Calculations on the reaction BH2* → BH* + H* (decomposition of an adsorbed fragment; the group's H moves to a surface C atom that is two bonds from its site) at two neighbouring top atoms (C-BH2 and bare C) on otherwise H-covered 4H-SiC(000-1) (0.98 nm² cell) with r²SCAN+rVV10 yield a product-state bond length of the newly formed H–C bond of 1.10 Å.
Calculations on the reaction O-H* + Ru(chd)(CO)3 → O-Ru(CO)3(chd·H)* (Ru(chd)(CO)3 = tricarbonyl(1,3-cyclohexadiene)ruthenium) on β-Si<sub>3</sub>N<sub>4</sub>(0001) with 6.0 OH/nm² and 6.0 NH/nm² (A = 1.50 nm² per cell) with r²SCAN+rVV10 (remark: the slab has a lower form) yield a bond distance of the new H-C bond in the final state of 1.09 Å and a bond distance of the new Ru-O bond in the final state of 2.20 Å.
Calculations on the reaction O-H* + Mo(PhEt)2 → O-Mo(PhEt)(PhEt·H)* (Mo(PhEt)2 = bis(ethylbenzene)molybdenum) on amorphous TiO2 with 4.1 OH per nm² (1.46 nm² cell) with r²SCAN+rVV10 (remark: a structure isn't fully relaxed; one patch of a glass that a learned potential made) yield a bond distance of the new H-C bond in the final state of 1.09 Å and a bond distance of the new Mo-O bond in the final state of 2.07 Å.
With r²SCAN+rVV10, we obtain for the reaction O-H* + Ru(C6H6)(chd) → O-Ru(C6H6)(chd·H)* (Ru(C6H6)(chd) = (benzene)(1,3-cyclohexadiene)ruthenium) on a-WO<sub>3</sub> with 4.1 OH/nm² (W native oxide model) (A = 1.46 nm² per cell) (remark: one patch of a glass that a learned potential made) a bond distance of the new H-C bond in the final state of 1.09 Å and a bond distance of the new Ru-O bond in the final state of 2.21 Å.
Calculations on the reaction O-H* + hexyne → O-(hexyne·H)* (hexyne = 3-hexyne) on SiOCH, modeled as methylated amorphous SiO<sub>2</sub> with 2.8 Si-CH<sub>3</sub> and 1.4 OH per nm² (A = 1.45 nm² per cell) with r²SCAN+rVV10 (remark: one patch of a glass that a learned potential made; the slab may have a lower form) yield a bond distance of the new H-C bond in the final state of 1.09 Å and a bond distance of the new C-O bond in the final state of 1.39 Å.
Calculations on the reaction O-H* + Ru(cymene)(chd) → O-Ru(cymene)(chd·H)* (Ru(cymene)(chd) = (1,3-cyclohexadiene)(p-cymene)ruthenium) on Cu<sub>2</sub>O(100) with a bridging OH density of 5.6 nm⁻², as a model of the native oxide on Cu (A = 1.43 nm² per cell) with r²SCAN+rVV10 yield a bond distance of the new H-C bond in the final state of 1.10 Å and a bond distance of the new Ru-O bond in the final state of 2.16 Å.
With r²SCAN+rVV10, we obtain for the reaction O-H* + Mo(C6H6)2 → O-Mo(C6H6)(C6H6·H)* on amorphous Ta2O5 with 4.7 OH per nm² (1.27 nm² cell) (remark: one patch of a glass that a learned potential made; the slab has a lower form) a bond distance of the new H-C bond in the final state of 1.09 Å and a bond distance of the new Mo-O bond in the final state of 2.13 Å.
With r²SCAN+rVV10, we obtain for the reaction Si-H* + Mo(PhEt)2 → Si-Mo(PhEt)(PhEt·H)* (Mo(PhEt)2 = bis(ethylbenzene)molybdenum) on Si(100)-(2×1) with H-Si-Si-H surface dimers (one H per dimer atom) (A = 1.18 nm² per cell) a bond distance of the new H-C bond in the final state of 1.19 Å and a bond distance of the new Mo-Si bond in the final state of 2.64 Å.
Calculations on the reaction O-H* + BuCHCH2 → O-(BuCHCH2·H)* (BuCHCH2 = 1-hexene) on amorphous Al<sub>2</sub>O<sub>3</sub> with 7.2 OH/nm² (A = 1.11 nm² per cell) with r²SCAN+rVV10 (remark: one patch of a glass that a learned potential made; the slab has a lower form) yield a bond distance of the new H-C bond in the final state of 1.09 Å and a bond distance of the new C-O bond in the final state of 1.46 Å.
Calculations on the reaction O-H* + Ru(tmm)(CO)3 → O-Ru(CO)3(tmm·H)* (Ru(tmm)(CO)3 = tricarbonyl(trimethylenemethane)ruthenium) on native oxide of Co metal (wurtzite CoO(0001) model, 5.7 bridging OH groups per nm²) (A = 1.40 nm² per cell) with r²SCAN+rVV10 yield a bond distance of the new H-C bond in the final state of 1.09 Å and a bond distance of the new Ru-O bond in the final state of 2.10 Å.